Computed values

With HSE06, we obtain for the W–H complex (W_Hf–H_i) in baddeleyite-type hafnium oxide (total magnetization (μB): 2 for q = -1, 1 for q = -2, metastable minimum for q = -1) (remark: the host also self-traps holes; such barriers missed their lab check, and real ones can be far lower) a non-radiative hole-capture barrier by Marcus theory, starting from charge state -2 of 2.31 eV.
With HSE06, we obtain for the O–H complex (O_N–H_i) in β-silicon nitride (3-fold Si-coordinated N site, mean distance 1.73 Å, total magnetic moment 1 μB for q = -1 and 0 μB for q = -2, metastable configuration for q = -2) (remark: one charge is never the lowest (negative U); the pair isn't bound at some charges; from an extrapolated curve; such barriers missed their lab check, and real ones can be far lower) a Marcus barrier for conduction-band electron capture by the -1 charge state of 0.27 eV, a classical hole capture barrier at charge -2 from the configuration coordinate diagram of 1.98 eV and a non-radiative hole-capture barrier by Marcus theory, starting from charge state -2 of 1.63 eV.
With HISS, we obtain for As on Ga's site in beta-Ga2O3 [C2/m] (on the Ga site with 4 O neighbours at a mean 1.84 Å, net spin 0 μB at charge +2 and 1 μB at charge +1) (remark: one charge is never the lowest (negative U); the host also self-traps holes; from an extrapolated curve; such barriers missed their lab check, and real ones can be far lower) a non-radiative hole-capture barrier by Marcus theory, starting from charge state +1 of 0.45 eV.
Calculations on the S–Sn complex (SO–SnSi) in quartz (silica) [P3221] (total magnetization (μB): 0 for q = +2, 1 for q = +1, metastable minimum for q = +2) with DD-r2SCAN (remark: it has rearranged away from the named sites; one charge is never the lowest (negative U); a lower electronic state was found; one vibration describes it poorly; the carrier changes its orbital on the way; such barriers missed their lab check, and real ones can be far lower) yield a Marcus barrier for conduction-band electron capture by the +2 charge state of 1.90 eV, a classical hole capture barrier at charge +1 from the configuration coordinate diagram of 0.60 eV and a non-radiative hole-capture barrier by Marcus theory, starting from charge state +1 of 0.20 eV.
With r2SCAN, we obtain for a Mn-on-B substitution (MnB) in c-boron nitride (total magnetization (μB): 3 for q = +1, 4 for q = 0, metastable minimum for q = +1) (remark: a lower electronic state was found; such barriers missed their lab check, and real ones can be far lower) a non-radiative hole-capture barrier by Marcus theory, starting from charge state 0 of 0.37 eV.
Calculations on Rh on Ga's site in zinc-blende GaP [F-43m] (net spin 1 μB at charge +1 and 0 μB at charge 0) with HISS (remark: the spin is unsure; a lower electronic state was found; other motions may carry the capture; the carrier changes its orbital on the way; such barriers missed their lab check, and real ones can be far lower) yield a Marcus barrier for conduction-band electron capture by the +1 charge state of 2.42 eV.
With DD-r2SCAN, we obtain for Ga on In's site next to a vacancy of In in bixbyite In2O3 [Ia-3] (on the In site with 6 O neighbours at a mean 2.19 Å and the In site with 6 O neighbours at a mean 2.19 Å, net spin 2 μB at charge +1 and 1 μB at charge 0) (remark: the same atoms are lower as another defect; the host also self-traps holes; such barriers missed their lab check, and real ones can be far lower) a non-radiative hole-capture barrier by Marcus theory, starting from charge state 0 of 0.02 eV.
With r2SCAN, we obtain for a Ni-on-In substitution (NiIn) in indium phosphide (total magnetic moment 3 μB for q = 0 and 2 μB for q = -1) (remark: such barriers missed their lab check, and real ones can be far lower) a Marcus barrier for conduction-band electron capture by the 0 charge state of 0.47 eV, a classical hole capture barrier at charge -1 from the configuration coordinate diagram of 0.13 eV and a non-radiative hole-capture barrier by Marcus theory, starting from charge state -1 of 0.11 eV.